DFT results

amorphous InGaZnO<sub>4</sub> with a low mass density of 5.53 g cm⁻³, Zn atom (bonded to 4 O; 2.48 Å from the defect) at interstitial H (charge -1; as a hydroxyl; nearest metals Ga at 2.4 Å, Zn at 2.5 Å, Zn at 2.5 Å, Zn at 2.9 Å and Ga at 3.1 Å) | r2SCAN meta-GGA (remark: not checked against measurements; a learned potential made the glass; it may ionize in a larger cell; metals trap two of the electrons, and in HSE06 such forms are almost never as stable as charge +1; includes a lasting rearrangement of the glass; without the cell's charged background, about 0.2 eV higher per unit of positive charge; with the core hole its sign may differ) | initial-state zinc 1s core-electron binding energy minus its mean value in the film without defects: 0.32 eV | Zn 1s binding energy shift without final-state effects, relative to the same atom in the absence of the defect: -0.08 eV